DFT results

compound & system & functional & remark & formation energy [eV] \\
\hline
L12 VPt$_{3}$ & neutral interstitial hydrogen ($\mathrm{H_{i}}$), 32-atom host supercell, Pt-rich regime & r²SCAN & doubtful: it includes the strain energy of another functional's geometry & 0.62 \\